[PET-OMat-S (machine-learned potential)] SnGeCr₂Te₆, two-dimensional structure (remark: doubtful: the cell and its end members may not have kept one structure): enthalpy of mixing from the two-dimensional end members GeCrTe₃ and SnCrTe₃ of the same structure type = 4.504 meV atom⁻¹